Calculated properties

compound, space group, system, theory, remark, workfunction [eV]
V4Cr3, Cm, "(010) facet, 5.8 Å thin film", BLYP, -, 3.11
RhCo3, P4/mmm, "(110) facet, 5.4 Å thin film", r2SCAN, -, 4.58
LaRu2Ge2, I4/mmm, "(100) facet, 8.5 Å thin film", HSE06, -, 4.09
In5P2Sb3, -, "(010)-oriented slab, about 9 Å thick, orientation given in the ordered crystal's axes, with aluminum in place of the outermost indium", BEEF-vdW, -, 4.68
MgScRhPd, F-43m, "(110) facet, 11.2 Å thin film", HSE06, -, 4.01
SrNiSi2, -, "(11-20)-oriented slab, about 10 Å thick, orientation given in the ordered crystal's axes, with palladium in place of the outermost nickel", PBEsol, -, 3.49
HfCuSi2, P4/nmm, "(100) facet, 7.3 Å thin film", LDA, -, 4.64
Sc2BiO2, I4/mmm, "(101) facet, 10.5 Å thin film", HSE06, doubtful, 2.58
Hf2VZn, P4/mmm, "(110) surface, 20.8 Å film", PBEsol, doubtful, 4.28
Au4Ag5In, -, "(100)-oriented slab, film thickness ~7 Å, plane indexed on the ordered lattice", r2SCAN, -, 4.31
AgCu2Al4, R-3m, "(10-11) surface, 12.0 Å film", SG4, -, 4.23
La2Au, Pnma, "(001) facet, 4.7 Å thin film", SG4, -, 2.44
Ti2Sn, Cmcm, "(001) facet, 8.9 Å thin film", PBEsol, -, 4.27
Ba4SrAu, P21/m, "(010) surface, 16.7 Å film", PBEsol, -, 2.38
TiAl3N4, I4/mmm, "(100) facet, 8.2 Å thin film", TM, -, 2.18
Co4NiCu2, R3m, "(11-20) surface, 4.9 Å film", WC, -, 4.25
ScCo2ZnGe2, P-3m1, "(11-20) facet, 4.0 Å thin film", PBEsol, -, 4.53
Ti2Ge, P63/mmc, "(11-20) surface, 13.4 Å film", r²SCAN+D3(BJ)+SOC, doubtful, 4.28
YIr2GaSi, P4/nmm, "(100) facet, 6.1 Å thin film", r2SCAN, -, 4.33
Pd4Te, P-421c, "(001) facet, 8.6 Å thin film", r2SCAN, -, 4.71
NbSiSb, P4/nmm, "(101) facet, 13.3 Å thin film", HSE06, -, 4.79
TaNiTe2, Pmna, "sheet, 1 layer", rVV10, -, 4.41
Mg2Ag2In, P4/mbm, "(100) surface, 7.5 Å film", HSE06, -, 3.80
Mg4La2PtPd, Amm2, "(010) facet, 10.7 Å thin film", PBEsol, -, 3.28
CaIrO3 (calcium iridate), -, "(001)-oriented slab, ~10 Å thick, outermost O replaced by S", r2SCAN, doubtful, 4.46
Ni3CuSn3, Cm, "(010) surface, 8.1 Å film", r2SCAN, -, 4.51
TiMo3, Fm-3m, "(110) facet, 8.8 Å thin film", r²SCAN+SOC, -, 4.48
BaIr4Si4, I4/m, "(001) facet, 6.1 Å thin film", r2SCAN, -, 4.38
Nb8V2Mo, C2/m, "(100) facet, 7.5 Å thin film", HSE06, -, 4.01
Hf2ZrN, Pnna, "(100) surface, 11.1 Å film", PBEsol, -, 3.30
NbPt2, Immm, "(110) facet, 4.6 Å thin film", r²SCAN+SOC, -, 4.70
Ti2PdN, R-3m, "(11-20) facet, 8.8 Å thin film", HSE06, -, 3.34